First-principles data

Crystal, Symmetry, Method, Result
InYF6, R-3, "r2SCAN+rVV10, averaged at 300 K", avg. m_h* 11.06 m0
TiGe3O8, P-4m2, "r2SCAN+rVV10, averaged at 300 K", avg. m_h* 6.70 m0
PbAs2O6, P-31m, "r2SCAN+rVV10, averaged at 300 K", avg. m_h* 0.64 m0
vacancy-ordered double perovskite Cs2TeBr6, -, "r2SCAN, averaged at 300 K", avg. m_h* 1.81 m0
PbLi2F6, P-31m, "r2SCAN+rVV10, averaged at 300 K", avg. m_h* 7.76 m0
PbCdB2O6, R-3, "a calculation of effective masses (r2SCAN on HSE06+D3's structure, without spin-orbit coupling)", "avg. m_h* 1.60 m0; m*_DOS,e 0.57 m0; minimum directional electron effective mass 0.44 m0; effective electron mass m_n* in the direction of largest mass 1.03 m0; CB to CB+1 separation ΔE at the CBM k-point 4.05 eV; valence-band DOS effective mass 4.79 m0"
tetragonal BiOCl, -, "r2SCAN+D4, averaged at 300 K", avg. m_h* 1.12 m0
TlSbF6, R-3, "r2SCAN+rVV10, averaged at 300 K", avg. m_h* 4.63 m0
NaInSnO4, Pnma, "r2SCAN+rVV10, averaged at 300 K", avg. m_h* 2.99 m0
K2CdI2F2, I4/mmm, "r2SCAN, averaged at 300 K", avg. m_h* 2.44 m0
HfCl2F2, I4/mmm, "r2SCAN+rVV10, averaged at 300 K", avg. m_h* 2.07 m0
InGaB2O6, R-3, "r2SCAN+rVV10, averaged at 300 K", avg. m_h* 2.05 m0